At the GGA-PBEsol level, BeZnS2 in P-4m2 (-3.6% uniaxial strain along [001]) shows a bulk modulus B0 of 92 GPa.
At the GGA-PBE level, L12 PdPt3 shows a bulk modulus B0 of 231 GPa.
At the GGA-PBEsol level, TaRuCo2 in P4/mmm shows a bulk modulus B0 of 283 GPa.
According to GGA-PBEsol, Pb4TeS3 in Pm-3m has a bulk modulus B0 of 56 GPa.
According to PBE+D3(BJ), 2H-tin disulfide in P-3m1, #164 has a bulk modulus B0 of 37 GPa. In experiments on it, the bulk modulus is 27.9 GPa.
According to GGA-PBEsol, titanium chromium carbide (TiCrC2) in R-3m, #166 has a bulk modulus B0 of 309 GPa.
According to GGA-PBEsol, dhcp lanthanum in P63/mmc, #194 has a bulk modulus B0 of 27 GPa. In experiments on it, the bulk modulus is 24.3 GPa (dhcp).
According to GGA-PBEsol, CdZnSSe in P3m1, #156 (lattice fixed to that of HgZnSSe) has a bulk modulus B0 of 57 GPa.
According to rev-vdW-DF2, intermetallic LiRhIn2 in Fm-3m, #225 has a bulk modulus B0 of 91 GPa.
According to PET-OMAD-S (machine-learned potential), Y4P3S in Pm-3m, #221 has a bulk modulus B0 of 97 GPa.
According to DFT-LDA, cesium auride (CsAu) in Pm-3m, #221 has a bulk modulus B0 of 21 GPa.
According to r²SCAN, niobium silicide (Nb2Si) in P-3m1, #164 has a bulk modulus B0 of 155 GPa.